Co4Ni3Ru (Pmm2, no. 25) by r²SCAN → electronic density of states near the Fermi level (within about 0.2 eV) 0.950 states/eV per atom, spin polarization near the Fermi level -52.52 %, maximum local spin moment 2.033 Bohr magnetons
CoNbRh2 (P4/mmm, no. 123) by SCAN+rVV10 → electronic density of states near the Fermi level (within about 0.2 eV) 0.545 states/eV per atom, average vF 4.571 10⁵ m/s
MgLuPd4In2 (R-3m) by GGA-PBEsol → electronic density of states near the Fermi level (within about 0.2 eV) 0.369 states/eV per atom
IrPtRaSe6 (P312, no. 149) by r²SCAN → electronic density of states near the Fermi level (within about 0.2 eV) 0.784 states/eV per atom
Ti2AlC MAX phase (P63/mmc), +2% uniaxial strain along [0001] by r²SCAN → electronic density of states near the Fermi level (within about 0.2 eV) 0.335 states/eV per atom, E(ε) − E(0) 4.643 meV per atom, uniaxial stress σ (positive in tension) 5.301 GPa
PtPd2Ni6 (C2/m) by WC → electronic density of states near the Fermi level (within about 0.2 eV) 1.598 states/eV per atom, spin polarization near the Fermi level -75.60 %, maximum local spin moment 0.747 Bohr magnetons
IrMnNiV (Pmmm, no. 47), lattice fixed to that of VMnIrRh by N12 (remark: doubtful) → electronic density of states near the Fermi level (within about 0.2 eV) 1.041 states/eV per atom, average vF 2.747 10⁵ m/s, spin polarization near the Fermi level -4.64 %, maximum local spin moment 2.474 Bohr magnetons
CuInPd2 (P4/mmm, no. 123) by DFT-LDA → electronic density of states near the Fermi level (within about 0.2 eV) 0.213 states/eV per atom, average vF 6.040 10⁵ m/s
AsErPd (F-43m, no. 216) by PBEsol+SOC → electronic density of states near the Fermi level (within about 0.2 eV) 2.475 states/eV per atom, maximum local spin moment 2.492 Bohr magnetons, largest absolute orbital contribution to an atom's magnetic moment 3.351 Bohr magnetons
Co2Ni3Pt3 (Cm, no. 8) by GGA-PBEsol → electronic density of states near the Fermi level (within about 0.2 eV) 1.111 states/eV per atom, spin polarization near the Fermi level -61.41 %, maximum local spin moment 1.885 Bohr magnetons
RhW5 (P4/mmm, no. 123), lattice fixed to that of Cr5Rh by r²SCAN → electronic density of states near the Fermi level (within about 0.2 eV) 0.710 states/eV per atom, polycrystalline shear modulus in the Voigt-Reuss-Hill approximation 178.0 GPa, E_VRH 484.8 GPa, c11 772.7 GPa, c12 515.6 GPa, c13 498.4 GPa
Zn4PbTe5 (R-3m) by r²SCAN → electronic density of states near the Fermi level (within about 0.2 eV) 0.262 states/eV per atom
NbS6SnV (Cm, no. 8) by DFT-LDA (remark: doubtful: the smearing may have much effect on the result) → electronic density of states near the Fermi level (within about 0.2 eV) 0.479 states/eV per atom, spin polarization near the Fermi level 22.21 %, maximum local spin moment 0.410 Bohr magnetons
Ga2Nb3W3 (R32, no. 155), +1.5% biaxial strain in (11-20), no Poisson relaxation by r²SCAN → electronic density of states near the Fermi level (within about 0.2 eV) 0.982 states/eV per atom
Cr3Sn (Pm-3n, no. 223) by GGA-PBEsol → electronic density of states near the Fermi level (within about 0.2 eV) 0.923 states/eV per atom, polycrystalline shear modulus in the Voigt-Reuss-Hill approximation 97.29 GPa, E_VRH 254.1 GPa, c11 366.3 GPa, c12 144.0 GPa, c44 89.00 GPa
Pt4HgCu5 (P4/mmm) by MN12-SX → electronic density of states near the Fermi level (within about 0.2 eV) 0.334 states/eV per atom
HfMoPdTi (P4mm, no. 99), +3.6% (001) biaxial strain by HSE → electronic density of states near the Fermi level (within about 0.2 eV) 0.524 states/eV per atom, average vF 5.418 10⁵ m/s
Au3In (Pmmn) by r²SCAN → electronic density of states near the Fermi level (within about 0.2 eV) 0.292 states/eV per atom
inverse Heusler Ti2FeGa (F-43m), +1.2% uniaxial strain along [111] by vdW-DF-C09 → electronic density of states near the Fermi level (within about 0.2 eV) 1.658 states/eV per atom, average vF 1.490 10⁵ m/s
Au4CaIn2 (I4/mmm, no. 139) by LDA+SOC → electronic density of states near the Fermi level (within about 0.2 eV) 0.298 states/eV per atom
CrPdTe4 (P2/m, no. 10) by rev-vdW-DF2 → electronic density of states near the Fermi level (within about 0.2 eV) 0.438 states/eV per atom, spin polarization near the Fermi level 17.30 %, maximum local spin moment 2.772 Bohr magnetons
HfNb2NiSi4 (Pm, no. 6) by LAK → electronic density of states near the Fermi level (within about 0.2 eV) 0.335 states/eV per atom
BaScSr4 (Amm2, no. 38) by GGA-PBEsol → electronic density of states near the Fermi level (within about 0.2 eV) 1.893 states/eV per atom
HfTi5Ga4 (P4/m) by DFT-LDA → electronic density of states near the Fermi level (within about 0.2 eV) 1.137 states/eV per atom
Al2CuTi2 (R3m, no. 160), under uniaxial strain of -2% in the [0001] direction by GGA-PBEsol → electronic density of states near the Fermi level (within about 0.2 eV) 0.751 states/eV per atom, E(ε) − E(0) 4.197 meV per atom, uniaxial stress σ (positive in tension) -4.426 GPa
Ir4MnNb5 (P4/mmm, no. 123) by BEEF-vdW → electronic density of states near the Fermi level (within about 0.2 eV) 0.790 states/eV per atom
AuMn5 (P-62m, no. 189) by TPSS → electronic density of states near the Fermi level (within about 0.2 eV) 1.199 states/eV per atom, spin polarization near the Fermi level -66.20 %, maximum local spin moment 3.636 Bohr magnetons
PbSn2Te4Zn (P4mm, no. 99), P = 6 GPa by GGA-PBEsol → electronic density of states near the Fermi level (within about 0.2 eV) 0.243 states/eV per atom
Al2Mn3Si (Cmmm, no. 65) by HSEsol → electronic density of states near the Fermi level (within about 0.2 eV) 0.429 states/eV per atom, spin polarization near the Fermi level -48.51 %, maximum local spin moment 3.717 Bohr magnetons
AgBr6Fr2 (Fm-3m, no. 225) by GGA-PBEsol → electronic density of states near the Fermi level (within about 0.2 eV) 0.374 states/eV per atom
Pt3Ta (Pm-3m, no. 221), -1% (110) biaxial strain by GGA-PBEsol → electronic density of states near the Fermi level (within about 0.2 eV) 1.214 states/eV per atom, average vF 2.595 10⁵ m/s, E(ε) − E(0) 3.245 meV per atom, mean in-plane normal stress in the tension-positive convention -3.181 GPa
RhTeZn (F-43m, no. 216), lattice fixed to that of MnRhTe by WC → electronic density of states near the Fermi level (within about 0.2 eV) 0.468 states/eV per atom, average vF 6.349 10⁵ m/s